Calculated properties

[r2SCAN meta-GGA] LaY2AlC (space group #123), neutral lanthanum-site vacancy, periodic cell with 40 atoms: DOS near EF (about ±0.4 eV) = 0.628 states/eV per atom
[r2SCAN meta-GGA] WTe2, two-dimensional (2D) nanosheet: EA = 3.74 eV
[r2SCAN meta-GGA] BaSr3O3 (space group #160): electron effective mass m* = 0.38 m_e
[BEEF-vdW] TaMo3W4B4 (space group #38) (remark: doubtful: it includes the strain energy of another functional's geometry): formation energy per atom = -0.34 eV/atom
[r2SCAN meta-GGA] Ba2F2BrI (space group #99), neutral bromine-site vacancy, periodic cell with 24 atoms: mean radial shift ⟨Δr⟩ of the defect's first neighbours (negative if inward) = -0.009 Å, maximum displacement of a host atom from its unrelaxed position = 0.051 Å
[HSE06+D3(BJ)] Mo4ReS9Te (space group Cm): DOS near EF (about ±0.4 eV) = 0.239 states/eV per atom, spin polarization near the Fermi level = 14.67 %, largest on-site spin moment = 0.523 Bohr magnetons
[HSEsol] (11-20)-oriented Ga3AlAs3Sb surface (space group #160), film thickness 4.1 Å: theoretical Eg^dir = 2.244 eV
[rigid-ion Morse (force field)] Ba3Sr3TiO8 (space group #12): bulk modulus B = 65 GPa
[GGA-PBEsol] (11-20)-oriented La6RhCo2 surface (space group #162), film thickness 13.9 Å: DOS near EF (about ±0.2 eV) = 1.105 states/eV per atom
[GGA-PBEsol] (001)-oriented MgTl2Cl4 surface (space group #12), film thickness 15.1 Å: IP = 6.09 eV
[r²SCAN+SOC] HfZrMoIr (space group F-43m), (110) surface, 6.9 Å film: DOS near EF (about ±0.2 eV) = 1.099 states/eV per atom
[optB88-vdW] (100)-oriented CaCoNiGe2 surface (space group #119), film thickness 4.0 Å (remark: doubtful: it includes the strain energy of another functional's geometry): surface energy per unit area = 1.47 J m⁻²
[HSE06 hybrid DFT] (110)-oriented ScFeAl2 surface (space group #123), film thickness 8.3 Å: DOS near EF (about ±0.2 eV) = 0.357 states/eV per atom, spin polarization near the Fermi level = 5.93 %, largest on-site spin moment = 2.830 Bohr magnetons
[DFT-LDA] (101)-oriented Ti5CuAl4 surface (space group #123), film thickness 11.1 Å (remark: doubtful: it includes the strain energy of another functional's geometry): surface energy per unit area = 2.46 J m⁻²
[SevenNet-0+D3(BJ) (machine-learned potential)] Hf2Zr2TiSe10 (space group #156), neutral zirconium-on-hafnium antisite defect (site 1 of 2), 45-atom host supercell, chemical potentials taken from the elemental phases: formation energy = 0.11 eV
[GGA-PBEsol] Ti2V2ZnAlC2 (space group #44): cell volume per atom = 12.5 Å³ per atom
[optPBE-vdW] zircon ScVO4, gold atom occupying a scandium lattice site, substituted fraction x = 1/6 (remark: doubtful: it includes the strain energy of another functional's geometry): ΔE_sub = 11.33 eV
[r2SCAN meta-GGA] Zr2Ti2VC5 (space group #166), phosphorus atom occupying a carbon lattice site (next to 3 Ti and 3 Zr), substituted fraction x = 1/20: DOS near EF (about ±0.4 eV) = 0.246 states/eV per atom
[r2SCAN meta-GGA] FeNi3S4 (space group #215) (remark: doubtful): a = 5.143 Å
[HSEsol] Ga7AlN6P2 (space group #156), tin atom occupying a phosphorus lattice site (next to 1 Al and 3 Ga), substituted fraction x = 1/8: DOS near EF (about ±0.4 eV) = 0.054 states/eV per atom
[HSE06 hybrid DFT] Ti4C3O (space group #65), neutral oxygen-site vacancy, 32-atom host supercell, chemical potentials taken from the elemental phases (remark: doubtful: it includes the strain energy of another functional's geometry): formation energy = 4.68 eV
[r²SCAN-L] Pd5CuAs (space group #123), neutral palladium-on-copper antisite defect, periodic cell with 28 atoms: DOS near EF (about ±0.4 eV) = 0.617 states/eV per atom
[HSE06 hybrid DFT] TlCu3Se2, (100)-cut slab, ~14 Å thick: theoretical energy band gap = 0.75 eV
[GGA-PBEsol] (10-11)-oriented PdAu2 surface (space group #166), film thickness 3.7 Å: DOS near EF (about ±0.2 eV) = 0.709 states/eV per atom
[r2SCAN meta-GGA] (110)-oriented Ba8ZnGa2 surface (space group #12), film thickness 11.0 Å: WF = 2.24 eV
[r²SCAN+rVV10] Ti3Cr3CN5 (space group #156), neutral nitrogen-site vacancy (site 4 of 5), 48-atom host supercell, chemical potentials taken from the elemental phases (remark: not the ground state): formation energy = 2.46 eV
[r2SCAN meta-GGA] (010)-oriented MgPb3S3Se surface (space group #8), film thickness 10.2 Å: surface energy per unit area = 0.45 J m⁻²
[GGA-PBEsol] Mg3RhAg (space group Cmcm), neutral Rh vacancy, 30-atom cell, from the pure elements: formation energy = 1.15 eV
[HSEsol] Nb4N3 (space group #69): DOS near EF (about ±0.4 eV) = 0.304 states/eV per atom
[r²SCAN+D3(BJ)-ATM] TaV2W3 (space group P4/mmm): DOS near EF (about ±0.4 eV) = 0.795 states/eV per atom
[HISS] YAgS2 (space group C2), (100) surface, 10.0 Å film: IP = 7.05 eV
[GGA-PBEsol] (11-20)-oriented RuPt surface (space group #166), film thickness 5.4 Å: DOS near EF (about ±0.2 eV) = 1.636 states/eV per atom